First-principles data

| formula | symmetry | case | functional | remark | substitution energy E_sub [eV] |
|---|---|---|---|---|---|
| beta′-MoO3 | - | Zr_Mo defect (site 2 of 2), site fraction 1/8 | GGA-PBEsol | doubtful | -0.01 |
| Zr5Te4 | I4/m | Ca_Zr defect (12-fold site), site fraction 1/15 | PET-OMAD-S (machine-learned potential) | - | 1.14 |
| Rb2CdFCl3 | Immm | Ba_Rb defect, site fraction 1/10 | GGA-PBEsol | - | -0.98 |
| Ti3MnRh2 | P4/mmm | W substituting for Ti (14-fold site), 1 in 12 | r²SCAN+SOC | - | 1.69 |
| A15 Cr3Ir | - | Bi substituting for Ir, 1 in 8 | MACE-MPA-0 (machine-learned potential) | - | 2.87 |
| Ba5NbN4F2 | Amm2 | P_N defect (4-fold site), site fraction 1/16 | LDA | doubtful: it includes the strain energy of another functional's geometry | 1.15 |
| D022 TiAl3 | - | Mo_Ti defect, site fraction 1/9 | r²SCAN | - | 0.15 |
| CrTiHfN3 | Cm | Mn_Ti defect (site 1 of 2), site fraction 1/6 | GGA-PBEsol | - | 3.23 |
| CsRbMg2Bi2 | P4mm | Au_Mg defect, site fraction 1/8 | HSE06 | doubtful: it includes the strain energy of another functional's geometry | 1.44 |
| Mg2WMoO6 | R3 | Zn_Mg defect (site 1 of 2), site fraction 1/8 | GGA-PBEsol | - | 2.84 |
| Ba2SiSe4 | P21/m | Sn_Si defect, site fraction 1/4 | WC | doubtful: it includes the strain energy of another functional's geometry | 1.00 |
| Ba2RhAgN | P4/mmm | P_N defect, site fraction 1/6 | BEEF-vdW | - | -0.31 |
| CaPt4Ga6 | P-6m2 | Ni_Pt defect (10-fold site), site fraction 1/12 | HSE06 | - | 1.19 |
| CaOBr | - | Cl_Br defect in a sheet, site fraction 1/8 | GGA-PBEsol | - | -0.43 |
| NaLa2TaO6 | R3 | S substituting for O (site 1 of 2), 1 in 24 | HSE06 | doubtful: the cell isn't fully relaxed | 3.23 |
| MgVI4 | R-3m | Ba substituting for Mg, 1 in 4 | r²SCAN+rVV10 | - | -1.11 |
| Mn2CoAl | P4mm | Rh_Co defect, site fraction 1/8 | r²SCAN | - | -0.93 |
| Cr23C6 | Fm-3m | Cd_Cr defect (4-fold site), site fraction 1/23 | SevenNet-0 (machine-learned potential) | - | 1.24 |
| BaO | P42/mnm | Y_Ba defect, site fraction 1/16 | HSE06 | doubtful: it includes the strain energy of another functional's geometry | -1.61 |
| Cd5Hg3Se2Te6 | Pmm2 | Br_Te defect (site 2 of 4), site fraction 1/12 | GGA-PBEsol | doubtful | -0.18 |
| L12 VPd3 | - | Ag_V defect, site fraction 1/8 | r²SCAN+D3(BJ)-ATM | doubtful: it includes the strain energy of another functional's geometry | 0.49 |
| Chevrel-phase Mo3S4 | - | B_S defect (4-fold site), site fraction 1/16 | HSE06 | doubtful: it includes the strain energy of another functional's geometry | 3.35 |
| NbRh | Pmma | Co_Rh defect (site 2 of 2), site fraction 1/12 | HSE06 | doubtful: it includes the strain energy of another functional's geometry | 1.82 |
| Ga7P3As4 | Imm2 | Ge substituting for Ga (site 4 of 7), 1 in 14 | r²SCAN | - | 1.85 |